compound  symmetry  system  theory  remark  result  measured
LaTi2TaO8  I-4m2  (100) surface, 3.5 Å film  PET-OMat-S (machine-learned potential)  -  surface energy 0.6 J m-2  -
Si3H  -  sheet, with Cl for the outermost H  DFT-PBEsol  -  calculated energy gap 0.6 eV  -
NbBiCl  P3m1  sheet, 1 layer  rev-vdW-DF2  doubtful  work function φ 4.1 eV  -
LaYTe6  Amm2  sheet, 1 layer  DFT (LDA)  -  work function φ 5.2 eV  -
Ge4H  -  two-dimensional structure, H → Cl in the outermost H layer  DFT (r2SCAN)  -  ionization potential 6.1 eV  -
CoCu2  C2/m  -  DFT-PBEsol  -  cell parameter a 8.359 Å; cell length b 2.478 Å; unit cell dimension c 7.089 Å; crystal density 9.340 g cm⁻³; mean nearest-neighbour (NN) spacing 2.448 Å; lattice angle β of the conventional cell 115.7 degrees  -
In2GaAlN4  Pm, #6  -  DFT-PBE  -  calculated max. energy gap near EF 0.666 eV; calculated gap between the highest occupied and lowest unoccupied levels 0.666 eV  -
α-Ga2O3  R-3c  (10-11) surface, 6.2 Å film  HSE06@PBE  -  calculated minimum vertical band gap 4.446 eV  bulk Ga2O3 (α (corundum), R-3c): smallest direct gap 5.3 eV
Mg5ZnO6  Cm, #8  neutral Li in an interstitial position, 36-site supercell, all Δμ = 0 relative to the elemental phases  DFT (r2SCAN)  doubtful: it includes the strain energy of another functional's geometry  defect formation energy 2.1 eV  -
Na3AgLi4S4  P-43m, #215  -  DFT-PBE  -  me* 0.29 m_e  -
B12AsP  R3m  neutral B vacancy (site 3 of 4), 56-atom cell, from the pure elements  DFT (r2SCAN)  -  defect formation energy 5.1 eV  -
In4PAs2Sb  Cmmm, #65  -  PET-OMat-S (machine-learned potential)  -  compression modulus 56 GPa  -